Calculated properties

1. monoclinic ZrO2 [P21/c], Cu on Zr's site, charge +1, spin 1, about C1 symmetry, nucleus: Zr with 7 O at 2.07 to 2.19 Å, 4.46 Å from the atom with the most spin: PBEsol on HSE06 geometries (remark: hardly checked against measurements for such a metal; a lower, rearranged state exists; the isotropic part is numerically unsure by about 3 MHz; the isotropic part lacks core polarization) isotropic ⁹¹Zr HFCC 5.70 MHz
2. gaseous SbF2, name: antimony difluoride: ωB97M-V//ωB97X-D3(BJ) Sb 5p weight in the excess-electron MO of the relaxed anion 90 %, F 2p weight in the excess-electron MO of the relaxed anion 8 %, RMS radius of the excess-electron orbital in the relaxed anion 1.9 Å
3. Ge, nitrogen–silicon defect pair (N_Ge–Si_Ge), at the measured lattice, charge -1, atom: Ge with 1 N at 1.97 Å and 3 Ge at 2.45 to 2.54 Å, 2.0 Å from the defect: PBEsol ΔSCF on r2SCAN geometries (remark: such values missed their lab check; one k-point can split like atoms by about 0.3 eV; less sure, as charge may have moved towards the hole) ΔBE(Ge 2p) vs. defect-free bulk 0.28 eV
4. amorphous In-Ga-Zn oxide (In:Ga:Zn = 5:1:3), O atom (bonded to 3 In; 1.69 Å from the defect) at interstitial H (charge +1; as a hydroxyl; nearest metals In at 2.5 Å, In at 2.5 Å, In at 3.0 Å, In at 3.0 Å and In at 3.0 Å): HSE06 on r2SCAN geometries (remark: such values missed their lab check; a learned potential made the glass) ¹⁷O quadrupolar coupling constant C_Q 3.19 MHz
5. the gas-phase dissociative electron attachment e⁻ + CBr3I → CBr3 + I⁻: ωB97M-V//ωB97X-D3(BJ) (remark: not checked against measurements) thermochemical onset at 0 K -1.32 eV
6. substitutional fluorine impurity (F_O) in amorphous InGaZnO₄, ½F₂ and ½O₂ reservoirs, electron chemical potential at the CBM, O site with Ga/Zn/In bonds of 1.89/1.95/2.12 Å in the defect-free cell: DD-PBE0 (remark: a learned potential made the glass; not checked against measurements; one site in one model) formation energy of the defect in the +1 charge state -0.48 eV, formation energy of the defect in the -1 charge state 1.45 eV
7. rs-ZnO with 66.7 cation% Mg, cell and ions relaxed to zero stress, single Mg₃₂Zn₁₆O₄₈ SQS cell: HSE06 on r2SCAN+rVV10 geometries (remark: not checked against measurements) valence band offset relative to the wurtzite phase (anion-aligned) 0.60 eV, conduction band edge position relative to the wurtzite conduction band edge, aligned at the anions 1.04 eV
8. amorphous gallium-zinc oxide (5:1 Ga:Zn), O atom (bonded to 3 Ga; 3.78 Å from the defect) at an O vacancy holding one H (charge +1; as H on metal; the missing O was bonded to 3 Ga; nearest metals Ga at 1.8 Å, Ga at 2.0 Å, Ga at 2.0 Å, Zn at 3.2 Å and Ga at 3.4 Å): DFT (r2SCAN) (remark: such values missed their lab check; a learned potential made the glass; includes a lasting rearrangement of the glass) ¹⁷O quadrupolar coupling constant C_Q 5.46 MHz, η (EFG) 0.70
9. amorphous Ta2O5 with 4.7 OH per nm², trichloro(cyclopentadienyl)hafnium adsorbed, 1.27 nm² cell, gas at 10 Pa: transition-state theory on rev-vdW-DF2//r2SCAN+rVV10 (remark: not checked against measurements; includes a surface proton's move; one patch of a glass that a learned potential made; the slab has a lower form) log10 of the equilibrium site occupancy (fraction of sites) by the intact molecule at 250 °C, neglecting reactions 0.0
10. hexagonal AlN [#186], recoil event initiated on the aluminum sublattice, WZ, PKA coordinated by 4 N, 192 atoms, 0 K, recoil ≈3° off a bond axis and toward that neighbor, 3° to a PKA→bonded neighbor vector, 108° to c, impact parameter b = 0.1 Å for N 1.9 Å downrange, single run, E_PKA = 20.6 eV: r2SCAN molecular dynamics displacement of the primary knock-on atom from its lattice site at 35.88 fs 0.57 Å, displacement of the primary knock-on atom from its lattice site at 54.55 fs 0.11 Å, displacement of the primary knock-on atom from its lattice site at 82.61 fs 0.37 Å, displacement of the primary knock-on atom from its lattice site at 122.49 fs 0.07 Å, displacement of the primary knock-on atom from its lattice site at 182.14 fs 0.13 Å
11. native molybdenum oxide, modeled as amorphous MoO₃ with 4.1 OH groups per nm², compared with amorphous SiO₂ with 4.1 OH groups per nm², initial uptake of bis(cyclopentadienyl)dihydridomolybdenum with no inhibitor, gas-phase precursor at a pressure of 10 Pa: transition-state theory on rev-vdW-DF2//r2SCAN+rVV10 (no better than guessing on published processes) (remark: this method missed its lab check on sticking probabilities; first steps on ideal surfaces, not a film's selectivity; one patch of a glass that a learned potential made; the limits are for a further step that takes 1 s or no time; the slab has a lower form; this approach missed its lab check on selectivity; uptake on SiO2 may be too high; uptake on oxidised Mo is rough) lower bound of log10 of the oxidized-Mo-to-SiO₂ uptake-rate ratio at 150 °C -5.1, lower bound of log10 of the oxidized-Mo-to-SiO₂ uptake-rate ratio at 250 °C -6.7, lower bound of log10 of the oxidized-Mo-to-SiO₂ uptake-rate ratio at 350 °C -5.8, log10 of the oxidized-Mo/SiO₂ uptake rate ratio, upper limit, at 150 °C 7.5, log10 of the oxidized-Mo/SiO₂ uptake rate ratio, upper limit, at 250 °C 6.9, log10 of the oxidized-Mo/SiO₂ uptake rate ratio, upper limit, at 350 °C 6.3
12. gaseous SiBr(OMe)2⁻, singlet, anion of: bromodimethoxosilicon: ωB97X-D3(BJ) Hirshfeld atomic charge of Si 0.05 e, Hirshfeld atomic charge of Br -0.43 e, Hirshfeld charge on each methoxy ligand -0.31 e
13. breaking of the Si-O bond in a cluster model of SiO₂, Si(OSiH₃)₃-OSiH₃, on reaction with OH⁻ in the aqueous phase, 3 extra explicit H2O, [etchant] = 1 M, associative pathway: ωB97M-V/C-PCM//B3LYP-D4 (remark: this method missed its lab check; the change with temperature is unreliable) per-bond log10 TST rate (rate in s⁻¹) for 1 M etchant at T = 80 °C 3.0
14. m-HfO₂ (-111) slab in vacuum (P21/c, 6 cation layers), Hf-site Gd doping in the outermost metal layer, 2 Gd and 1 vacant O site per 44 Å² of film, uncapped: one-shot HSE06 on r2SCAN+rVV10 orbitals and geometries (remark: not checked against measurements; the k-mesh can miss a band edge; 4f levels left out) depth of the valence band maximum below the vacuum level of the face near the dopants 6.42 eV, E_vac − E_VBM at the far surface 7.59 eV, depth of the conduction band minimum below the vacuum level of the face near the dopants 1.43 eV, electron affinity χ on the far side of the film 2.61 eV, computed energy band gap (counting any surface states) 4.98 eV
15. amorphous SiO₂ surface bearing 4.1 OH groups per nm², reaction Al(iBu)3 → AlC8H18* + C4H9* (Al(iBu)3 = triisobutylaluminium), 1.45 nm² surface unit cell, gas-phase pressure of 10 Pa: transition-state theory on HSE06-D3(BJ)//r2SCAN+rVV10 (remark: r2SCAN+rVV10 missed its lab check on sticking probabilities; one patch of a glass that a learned potential made; the slab has a lower form; with estimated vibrations) decadic logarithm of the rate coefficient in s⁻¹ for reaction out of the adsorbed state at 250 °C 0.3
16. the C54 TiSi2(001) / 3.4 Cl atoms per nm² / C54 TiSi2(001) junction, listed from the bottom up, close-packed rows parallel, with a the shortest axis and c the longest: r2SCAN + Landauer transport (remark: this method missed its lab check on sharp joins of pure metals; an idealized interface) resistance-area product 2.04 fΩ m², mean electron reflection probability 52.4 %, G/A (Landauer) 0.2565 ×10¹⁵ S/m²
17. bare Cu(111) slab, reaction [C6H6N]* + Hf(OtBu)4 → OtBu* + [C6H6N]Hf(OtBu)3 (Hf(OtBu)4 = tetrakis(tert-butoxo)hafnium) at a full inhibitor layer of aniline (bound by aniline → C6H6N* + ½ H2; 5.4 per nm²), less one molecule per cell,, in-plane cell area 1.48 nm²: r2SCAN+rVV10 (remark: not checked against measurements; a surface atom is drawn up, over an unknown barrier) E(adsorbed products) − E(separated reactants) 1.87 eV, ΔE_rxn (separated reactants → separated products) 1.67 eV
18. dissociative electron attachment to gas-phase ZrCl₃(OCH₂CF₃) forming OCH₂CF₃⁻ and ZrCl₃: r2SCAN-D4//ωB97X-D3(BJ) (remark: not checked against measurements) thermochemical onset at 0 K 2.47 eV
19. amorphous indium-gallium oxide (1:1 In:Ga), O atom (bonded to 3 In and 1 Ga; 3.94 Å from the defect) at an O vacancy (charge +2; the missing O was bonded to 2 In and 1 Ga; nearest metals In at 2.1 Å, In at 2.7 Å, Ga at 3.0 Å, Ga at 3.1 Å and Ga at 3.2 Å): HSE06 on r2SCAN geometries (remark: such values missed their lab check; a learned potential made the glass; includes a lasting rearrangement of the glass) ¹⁷O quadrupolar coupling constant C_Q 1.78 MHz
20. SiH₃CH₂CHCH₂ adsorbed on RhSi(011) (MnP type, b < a < c setting) with Si termination: RPBE//rev-vdW-DF2 (remark: the same calculation in rev-vdW-DF2 missed its lab check) adsorption energy, with more negative values meaning stronger binding -0.10 eV, formation energy (gas-phase references: CH₄, SiH₄, H₂) 3.27 eV
21. near-interface H interstitial at Al₂O₃ on GaN(0001), interface 1: amorphous Al₂O₃ on the (0001) Ga-terminated face of GaN, site 3.7 Å into the Al₂O₃, bonded to 1 O at q = +1, to 2 Al at q = -1: HISS (remark: one site in one model; its depth differs with its charge; the same calculation in HSE06 missed its lab check) effective correlation energy U_eff at charge state 0 -3.90 eV
22. isolated H⁰–Au⁰ atom pair, lowest potential curve found, separated-atom asymptote set to zero: scalar-relativistic PBE0 (remark: not checked against measurements) interaction potential at an internuclear distance of 0.3 Å 525.1 eV, interaction potential at an internuclear distance of 0.35 Å 361.5 eV, interaction potential at an internuclear distance of 0.4 Å 255.2 eV, interaction potential at an internuclear distance of 0.45 Å 183.0 eV, interaction potential at an internuclear distance of 0.5 Å 132.7 eV, interaction potential at an internuclear distance of 0.6 Å 71.49 eV
23. gas-phase reaction SnH3(OiPr) → SnH4 + Me2CO: PBE0-D3(BJ) (remark: not checked against measurements) ΔH‡ (298 K), one step 194.8 kJ mol⁻¹, single-step entropy of activation, ΔS‡, at 298 K and 1 bar -12 J/(mol K)
24. isolated Ne⁰–Bi⁰ atom pair, most stable electronic state found within the spin-unrestricted approach: scalar-relativistic r2SCAN S² expectation value at an internuclear distance of 0.25 Å 0.75, S² expectation value at an internuclear distance of 0.3 Å 0.75, S² expectation value at an internuclear distance of 0.35 Å 0.76, S² expectation value at an internuclear distance of 0.4 Å 0.76, S² expectation value at an internuclear distance of 0.45 Å 0.76, S² expectation value at an internuclear distance of 0.5 Å 0.76
25. orthorhombic YNiGa₂ [#63], structure optimized with r2SCAN, axes chosen so that b > c > a: DFT (r2SCAN) ballistic conductance per unit area across the (111) plane 0.487 ×10¹⁵ S/m²
26. AlH3(N(CH3)3) adsorbed on Al-terminated Al3Ta(110): detailed balance with unit sticking on r2SCAN+rVV10//rev-vdW-DF2 (remark: the same calculation in rev-vdW-DF2 missed its lab check on binding energies) log10(k_des/s⁻¹) at 200 °C -1.2, log10(k_des/s⁻¹) at 300 °C 2.1, log10(k_des/s⁻¹) at 400 °C 4.4
27. gaseous RuH2F⁺, quintet, rearranged, cation of: fluorodihydridoruthenium: B2GP-PLYP-D3(BJ)//ωB97X-D3(BJ) E_el(S = 1) − E_el(S = 2) 0.37 eV
28. TaRuB [Pmma], r2SCAN structure, axes b < c < a: hybrid DFT (HSE06) ballistic conductance per unit area across the (111) plane 0.688 ×10¹⁵ S/m²
29. hexagonal Y [#194], slip by 1/3[2-1-10] on the (0001) plane: DFT (r2SCAN) (remark: not checked against measurements) γ_usf, relaxed parallel as well as perpendicular to the slip plane 198 mJ/m², fractional slip displacement at the energy maximum, with lateral as well as normal relaxation 0.29
30. aqueous cleavage of the Si-O bond of Si(OH)-O at a bridgehead of the cage Si(OSiH2O)3SiH (a cluster model of SiO2) by water, 3 additional explicit water molecules, pure water, associative mechanism: ωB97M-V/C-PCM//B3LYP-D4 (remark: this method missed its lab check; the change with temperature is unreliable) log₁₀(k_TST/s⁻¹) per bond (pure H₂O, 80 °C) -4.3, log₁₀(k_TST/s⁻¹) per bond (pure H₂O, 160 °C) -3.0
31. N dangling bond (backed by two Si) near the interface of Si₃N₄ on Si(001), 1.6 Å into the amorphous Si3N4 from interface 1, total charge 0, reaction: N-H + H′2 → N-H′ + HH′: RPBE (remark: one path at one site in one model; more than one step, with one saddle converged; not checked against measurements) E_TS − [E(neutral passivated site) + E(H₂, gas)] 3.07 eV
32. an extra Bi atom in fluorosilicate glass (SiOF) with 7% F, Fermi level at mid-gap: DD-PBE0 on r2SCAN geometries (remark: not checked against measurements; the glass is a bond-switching model) lowest-energy charge state 1 e